[PBEsol] BaP2Pt (P2/m, No. 10), neutral missing Ba atom, 32-atom simulation cell: average DOS within approximately ±0.4 eV of the Fermi level = 0.274 states/eV per atom
[HSE06] (110) Ag2Cu7 surface (I4/mmm, No. 139), slab thickness = 3.9 Å: WF = 4.58 eV
[HSE06] ScRuGa5 (P4/mmm), neutral O interstitial, 28-atom cell: average DOS within approximately ±0.4 eV of the Fermi level = 0.284 states/eV per atom
[r²SCAN] CoRhW2 (I4/mmm, No. 139), Ag replacing Rh, substitution level 1/8: average DOS within approximately ±0.4 eV of the Fermi level = 0.585 states/eV per atom